- the gas-phase dissociation LaH(NEtMe)2⁻ → LaH(NEtMe)⁻ + NEtMe: ωB97M-V//ωB97X-D3(BJ) (remark: not checked against measurements) ΔE of dissociation at 0 K 3.26 eV